Crystal  Theory  Valence offset (film less substrate) [eV]  Conduction offset (film less substrate) [eV]  measured
I4/mmm CaO2(001) on Fm-3m Na2Te(110)  r²SCAN+rVV10 with HSE06 band edges  -1.55  0.843  -
SnO2(100) [P42/mnm]/SrTiO3(100) [Pm-3m] junction, coincidence cell 2  r²SCAN+rVV10 with HSE06 band edges  -1.08  -1.56  the interface of SnO2 with SrTiO3: valence band offset = 0.85 eV (SrTiO3's edge is the higher)
Fd-3m ZnAl2S4(100) on R-3m NaScO2(10-14)  r²SCAN+rVV10 with HSE06 band edges  0.855  -1.52  -
RbLuS2(10-11) [R-3m]/MgGeP2(110) [I-42d] junction  r²SCAN+rVV10 with HSE06 band edges  -1.08  0.0657  -
Cmm2 V2MoO8(010) on P4mm BaTiO3(110)  r²SCAN+rVV10 with HSE06 band edges  0.159  -1.18  -
Pnnm RuSb2(010) on P63/mmc WSe2(0001)  r²SCAN+rVV10 with HSE06 band edges  -0.215  -1.11  -
CaZn2P2(0001) [P-3m1]/WSe2(0001) [P63/mmc] junction  r²SCAN+rVV10 with HSE06 band edges  0.657  0.738  -
Te(10-10) [P3121]/Ge2Sb2Te5(0001) [P-3m1] junction  r²SCAN+rVV10 with HSE06 band edges  -0.0991  -0.0202  -
Fd-3m Si(100) on Pna21 LiB3O5(210), fit 2  r²SCAN+rVV10 with HSE06 band edges  4.30  -3.01  -
Fm-3m Ba2MgWO6(100) on I4/mmm Ba2ZrO4(001)  r²SCAN+rVV10 with HSE06 band edges  -0.439  -0.760  -
FeP2(010) [Pnnm]/Cs2TeCl6(111) [Fm-3m] junction  r²SCAN+rVV10 with HSE06 band edges  0.234  -1.34  -
SnS2(0001) [P-3m1]/PdF4(110) [Fdd2] junction  r²SCAN+rVV10 with HSE06 band edges  1.19  0.516  -